crystal	system	method	remark	segregation energy at the preferred site with respect to the substitutional position in bulk Ru (negative = exothermic) [eV]
Ge atom at the [1-210]-axis symmetric tilt grain boundary on the (10-11) plane of hcp Ru	one solute atom per 0.66 nm²	r2SCAN meta-GGA	this method missed its lab check	-0.71